Simulation summary

## AlB2-type YB2 (P6/mmm)
r2SCAN results
mass per unit volume: 5.04 g/cc
DOS(E_F): 0.28 per eV per atom
expt.: density 5.05 g/cm³ (AlB2 type, calculated from lattice parameters)

## VOs3Rh2 (P-62m)
r2SCAN results
mass per unit volume: 16.70 g/cc
energy relative to competing phases: 62 meV per atom
cohesive energy E_c: 6.82 eV/atom
DOS(E_F): 0.52 per eV per atom

## IrReTi2 (No. 225)
r2SCAN results
mass per unit volume: 13.30 g/cc
energy relative to competing phases: -98 meV per atom
cohesive energy E_c: 6.85 eV/atom
DOS(E_F): 0.18 per eV per atom

## NaYS2 (Fd-3m)
r2SCAN results
mass per unit volume: 3.24 g/cc
cohesive energy E_c: 4.92 eV/atom

## Sn2SrSe4 (No. 40)
r2SCAN+rVV10 results
mass per unit volume: 5.18 g/cc
energy relative to competing phases: 32 meV per atom
cohesive energy E_c: 3.79 eV/atom
expt.: Sn2SrSe4 (orthorhombic): density 5.245 g/cm³ (X-ray density)

## NiAs2O6 (P-31m)
r2SCAN+U results
mass per unit volume: 5.76 g/cc
energy relative to competing phases: -59 meV per atom

## Li7Na2As3 (No. 123)
r2SCAN results
mass per unit volume: 2.82 g/cc
energy relative to competing phases: 29 meV per atom
cohesive energy E_c: 2.55 eV/atom

## LiZn2 (P63/mmc)
r2SCAN+rVV10 results
mass per unit volume: 5.46 g/cc
energy relative to competing phases: 100 meV per atom
cohesive energy E_c: 1.74 eV/atom
DOS(E_F): 0.27 per eV per atom

## ReScGe2 (No. 55)
r2SCAN results
mass per unit volume: 9.42 g/cc
energy relative to competing phases: -58 meV per atom
cohesive energy E_c: 5.34 eV/atom
DOS(E_F): 0.28 per eV per atom

## TaThN3 (No. 221)
r2SCAN results
mass per unit volume: 11.41 g/cc
energy relative to competing phases: 227 meV per atom
cohesive energy E_c: 7.11 eV/atom

## Ga2CaAs2 (No. 166)
r2SCAN+rVV10 results
mass per unit volume: 4.83 g/cc
energy relative to competing phases: -22 meV per atom
cohesive energy E_c: 3.65 eV/atom
expt.: Ga2CaAs2 (trigonal): density 4.793 g/cm³ (200 K, calculated from X-ray cell)

## antimony sulfide bromide (SbSBr) (No. 62)
r2SCAN+D4 results
mass per unit volume: 4.76 g/cc
energy relative to competing phases: -40 meV per atom
expt.: density 4.94 g/cm³ (298 K, X-ray)

## RaSiCl6 (R-3m)
r2SCAN results
mass per unit volume: 3.76 g/cc
energy relative to competing phases: 172 meV per atom
cohesive energy E_c: 3.54 eV/atom

## HgZr2N2Se2 (P-3m1)
r2SCAN results
mass per unit volume: 7.02 g/cc
energy relative to competing phases: 160 meV per atom
cohesive energy E_c: 5.05 eV/atom

## zirconium chloride (ZrCl4) (No. 65)
r2SCAN+D4 results
mass per unit volume: 2.83 g/cc
energy relative to competing phases: 78 meV per atom
expt.: ZrCl4 (monoclinic, P2/c): density 2.8 g/cm³

## AgSrAs (No. 194)
r2SCAN results
mass per unit volume: 6.01 g/cc
energy relative to competing phases: -62 meV per atom
cohesive energy E_c: 3.43 eV/atom

## rock-salt caesium fluoride
r2SCAN+rVV10 results
mass per unit volume: 4.79 g/cc
energy relative to competing phases: -359 meV per atom
cohesive energy E_c: 3.75 eV/atom
expt.: density 4.638 g/cm³ (NaCl structure, 298 K, X-ray density, X-ray diffraction), cohesive energy 171.5 kcal/mol, or 3.718 eV per atom

## PbNaOBr (No. 129)
r2SCAN+rVV10 results
mass per unit volume: 5.72 g/cc
cohesive energy E_c: 3.63 eV/atom

## IrNaP2O7 (No. 163)
r2SCAN results
mass per unit volume: 4.71 g/cc
energy relative to competing phases: 56 meV per atom
cohesive energy E_c: 5.11 eV/atom

## BaGe2Br6 (No. 123)
r2SCAN+rVV10 results
mass per unit volume: 3.95 g/cc
cohesive energy E_c: 3.26 eV/atom

## CdBaGe (No. 187)
r2SCAN+rVV10 results
mass per unit volume: 5.90 g/cc
energy relative to competing phases: 25 meV per atom
cohesive energy E_c: 3.10 eV/atom
DOS(E_F): 0.27 per eV per atom

## HfF4 (C2/c)
r2SCAN results
mass per unit volume: 7.02 g/cc
energy relative to competing phases: 6 meV per atom
cohesive energy E_c: 6.05 eV/atom
expt.: density 7.13 g/cm³ (monoclinic), cohesive energy 5.97 eV per atom (heats of formation)

## InTa(PO4)2 (P21/c)
r2SCAN results
mass per unit volume: 4.07 g/cc
energy relative to competing phases: 51 meV per atom
cohesive energy E_c: 5.77 eV/atom

## Lu3H2Br4 (No. 164)
r2SCAN+rVV10 results
mass per unit volume: 7.30 g/cc
energy relative to competing phases: 59 meV per atom
cohesive energy E_c: 4.17 eV/atom
DOS(E_F): 0.22 per eV per atom